We ran DFT-r2SCAN on cubic YCo$_{4}$Ga (No. 216) and found that its average Bader volume of Y is 13.4 Å3, its average Bader volume of Co is 13.6 Å3 and its average Bader volume of Ga is 16.2 Å3.

We ran r²SCAN+rVV10 on tetragonal NaCu$_{2}$TaSe$_{4}$ (No. 111) and found that its average Bader volume of Na is 11.3 Å3, its average Bader volume of Cu is 14.9 Å3, its average Bader volume of Ta is 15.2 Å3 and its average Bader volume of Se is 37.7 Å3.